First-principles data

Q: What does DFT (PBE) give for Rh grown at 60 ML/s on Rh(100) held at 750 K?
A: The terrace migration energy E_m is 0.912 eV and the step-edge descent barrier is 1.21 eV.